Hf2AsSe2 [R-3m]
functional: r²SCAN+D4
formation energy: -1.4 eV atom⁻¹

Ta9Fe21Al10 [P4/mmm]
functional: r²SCAN
volume per atom: 13 A^3/atom